Simulation summary

Compound	Symmetry	Theory	Result
ScPd4Ga	C2/m	r2SCAN	Sc 3d orbital occupancy per atom 1.7; occupied Sc 3d band centre relative to E_F -2.86 eV; Pd 4d orbital occupancy per atom 9.3; occupied Pd 4d band centre relative to E_F -3.10 eV; Ga 4s orbital occupancy per atom 1.2; occupied Ga 4s band centre relative to E_F -7.21 eV
LaAg2In3	C2/m	r2SCAN	In 5s orbital occupancy per atom 1.2; occupied In 5s band centre relative to E_F -5.53 eV; In 5p orbital occupancy per atom 2.1; occupied In 5p band centre relative to E_F -2.80 eV
Nb2Ni4Zn3	P-3m1	r2SCAN	Nb 4d orbital occupancy per atom 4.7; occupied Nb 4d band centre relative to E_F -2.88 eV; Ni 3d orbital occupancy per atom 8.9; occupied Ni 3d band centre relative to E_F -2.21 eV; Zn 3d orbital occupancy per atom 9.9; occupied Zn 3d band centre relative to E_F -7.48 eV
LaGeN2	C2/c	r2SCAN	La 5d orbital occupancy per atom 1.4; mean energy of the filled lanthanum 5d states measured from the valence band edge -2.66 eV; La 4f orbital occupancy per atom 0.2; mean energy of the filled lanthanum 4f states measured from the valence band edge -1.80 eV; Ge 4s orbital occupancy per atom 1.0; mean energy of the filled germanium 4s states measured from the valence band edge -8.27 eV
C14H30N2O14	P-1	r²SCAN+rVV10	C 2p orbital occupancy per atom 2.5; mean energy of the filled carbon 2p states measured from the valence band edge -5.33 eV; H 1s orbital occupancy per atom 0.6; mean energy of the filled hydrogen 1s states measured from the valence band edge -5.66 eV; O 2p orbital occupancy per atom 4.8; mean energy of the filled oxygen 2p states measured from the valence band edge -3.22 eV
SrPt2GaSn	P21/m	r2SCAN	Pt 5d orbital occupancy per atom 9.1; occupied Pt 5d band centre relative to E_F -3.43 eV; Ga 4s orbital occupancy per atom 1.3; occupied Ga 4s band centre relative to E_F -6.52 eV; Ga 4p orbital occupancy per atom 2.2; occupied Ga 4p band centre relative to E_F -3.20 eV
HfRuIrGa	F-43m	r2SCAN	Ga 4s orbital occupancy per atom 1.1; occupied Ga 4s band centre relative to E_F -8.06 eV; Ga 4p orbital occupancy per atom 2.3; occupied Ga 4p band centre relative to E_F -4.50 eV
SrCuF6	R-3m	r2SCAN	Cu 3d orbital occupancy per atom 8.6; occupied Cu 3d band centre relative to E_F -4.38 eV; F 2p orbital occupancy per atom 5.6; occupied F 2p band centre relative to E_F -2.31 eV
La8RhIn2	C2/m	r2SCAN	In 5s orbital occupancy per atom 1.1; occupied In 5s band centre relative to E_F -5.35 eV; In 5p orbital occupancy per atom 2.1; occupied In 5p band centre relative to E_F -1.36 eV
C6H8CuIN2	P21/c	r²SCAN+rVV10	C 2p orbital occupancy per atom 2.5; mean energy of the filled carbon 2p states measured from the valence band edge -6.40 eV; I 5p orbital occupancy per atom 5.6; mean energy of the filled iodine 5p states measured from the valence band edge -2.67 eV
TaP	P-6m2	r2SCAN	Ta 5d orbital occupancy per atom 4.1; occupied Ta 5d band centre relative to E_F -2.97 eV; P 3p orbital occupancy per atom 3.6; occupied P 3p band centre relative to E_F -4.11 eV
C8H8CaO8	P-1	r²SCAN+rVV10	H 1s orbital occupancy per atom 0.4; mean energy of the filled hydrogen 1s states measured from the valence band edge -7.34 eV; C 2p orbital occupancy per atom 2.4; mean energy of the filled carbon 2p states measured from the valence band edge -5.45 eV; O 2p orbital occupancy per atom 4.8; mean energy of the filled oxygen 2p states measured from the valence band edge -4.35 eV
Rb2CeNp2S6	C2/m	r²SCAN+rVV10	Np 5f orbital occupancy per atom 4.1; mean energy of the filled neptunium 5f states measured from the valence band edge -0.63 eV; S 3p orbital occupancy per atom 4.7; mean energy of the filled sulfur 3p states measured from the valence band edge -2.73 eV
Sr2Cu3O2Se2	I4/mmm	r2SCAN	Cu 3d orbital occupancy per atom 9.6; occupied Cu 3d band centre relative to E_F -2.34 eV; O 2p orbital occupancy per atom 5.3; occupied O 2p band centre relative to E_F -3.63 eV; Se 4p orbital occupancy per atom 5.1; occupied Se 4p band centre relative to E_F -3.57 eV
La5Au2Ge2	Cmce	r2SCAN	Ge 4s orbital occupancy per atom 1.4; occupied Ge 4s band centre relative to E_F -7.90 eV; Ge 4p orbital occupancy per atom 2.9; occupied Ge 4p band centre relative to E_F -1.79 eV
C11H4Cl2F3N5O3S4	P-1	r²SCAN+rVV10	N 2p orbital occupancy per atom 3.3; mean energy of the filled nitrogen 2p states measured from the valence band edge -4.76 eV; S 3p orbital occupancy per atom 3.0; mean energy of the filled sulfur 3p states measured from the valence band edge -4.89 eV; Cl 3p orbital occupancy per atom 5.0; mean energy of the filled chlorine 3p states measured from the valence band edge -3.84 eV